Calculated properties

1:2 ordered perovskite barium magnesium tantalate, T = 600 K by r2SCAN → cubic anharmonic force as a percentage of the harmonic force at classical thermal displacements 19, four-phonon percentage of the total scattering rate of heat-carrying phonons 11, Wigner coherence term as a percentage of total κL 19
TlHoSe2 (R-3m, #166), T = 300 K by r2SCAN+rVV10 → cubic anharmonic force as a percentage of the harmonic force at classical thermal displacements 21, four-phonon percentage of the total scattering rate of heat-carrying phonons 21, Wigner coherence term as a percentage of total κL 4
BaAs2O6 (P-31m), at 300 K by r2SCAN → cubic anharmonic force as a percentage of the harmonic force at classical thermal displacements 11, four-phonon percentage of the total scattering rate of heat-carrying phonons 4, Wigner coherence term as a percentage of total κL 2
BaSrMgP2 (Cmc21, #36), T = 600 K by r2SCAN+rVV10 → cubic anharmonic force as a percentage of the harmonic force at classical thermal displacements 24, four-phonon percentage of the total scattering rate of heat-carrying phonons 8, Wigner coherence term as a percentage of total κL 9
4H-germanium, T = 300 K by r2SCAN → cubic anharmonic force as a percentage of the harmonic force at classical thermal displacements 15, four-phonon percentage of the total scattering rate of heat-carrying phonons 7, Wigner coherence term as a percentage of total κL 0.00
CaCuO2 (Cmmm, #65), T = 600 K by r2SCAN → cubic anharmonic force as a percentage of the harmonic force at classical thermal displacements 25, four-phonon percentage of the total scattering rate of heat-carrying phonons 19, Wigner coherence term as a percentage of total κL 22
YAl3N4 (Cm, #8), T = 600 K by r2SCAN → cubic anharmonic force as a percentage of the harmonic force at classical thermal displacements 19, four-phonon percentage of the total scattering rate of heat-carrying phonons 5, Wigner coherence term as a percentage of total κL 3
MnZr2TaO8 (C2/m, #12), T = 300 K by r2SCAN+U → cubic anharmonic force as a percentage of the harmonic force at classical thermal displacements 15, four-phonon percentage of the total scattering rate of heat-carrying phonons 10, Wigner coherence term as a percentage of total κL 7